{"compound": "HfTiN2", "space_group": "P-3m1", "method": "SevenNet-0 (machine-learned potential)", "wavenumber of the lowest-lying optical phonon at the Brillouin zone centre (negative if imaginary) [cm-1]": 88.94}
{"compound": "Nb2IrPt5", "space_group": "I4/mmm", "system": "-3% uniaxial strain along [100]", "method": "PET-OMat-S (machine-learned potential)", "wavenumber of the lowest-lying optical phonon at the Brillouin zone centre (negative if imaginary) [cm-1]": 48.65}